crystal & symmetry & case & theory & remark & result \\
\hline
CuAl2 & I4/mcm & free-standing 0.83 nm diameter [001] nanowire, 18 atoms per repeat, as Al12Cu6 & PBEsol on rescaled r²SCAN geometries & not checked against measurements & energy per atom relative to the bulk crystal at 0 K 0.672 eV atom⁻¹; (E − E$_{bulk}$)/A at 0 K (A the nominal surface area) 1.54 J/m² \\
wurtzite GaN with Mg on 4.17% of the cation sites and Ge on 4.17% of the cation sites & - & stress-free, one quasi-random Ga44Mg2Ge2N48 cell & HSE06 & not checked against measurements & low-frequency dielectric constant for E ⊥ c, clamped cell 9.26; clamped static relative permittivity along the c axis 10.27 \\